At the PBEsol on HSE06 geometries level, gold on a lattice site next to tin on a lattice site in Si (charge 0, spin 1/2, about Cs symmetry, nucleus: Si with 4 Si at 2.32 to 2.36 Å, 4.7 Å from the atom with the most spin, mean of 2 alike) (remark: the isotropic part lacks core polarization) shows a ²⁹Si isotropic hyperfine coupling constant of -13.8 MHz and an A_dip(²⁹Si) (A∥ = A_iso + 2A_dip) of -2.57 MHz. According to PBEsol on HSE06 geometries, Cl on C's site next to Ti on Si's site in 4H-SiC in P63mc (4H polytype, charge 0, spin 1/2, on the quasi-cubic site of C and the quasi-cubic site of Si, about Cs symmetry, nucleus: Si with 4 C at 1.83 to 1.90 Å, 3.23 Å from the atom with the most spin, mean of 2 alike) (remark: the ground state is unsure; the isotropic part lacks core polarization) has a ²⁹Si isotropic hyperfine coupling constant of -15.9 MHz and an A_dip(²⁹Si) (A∥ = A_iso + 2A_dip) of -0.93 MHz.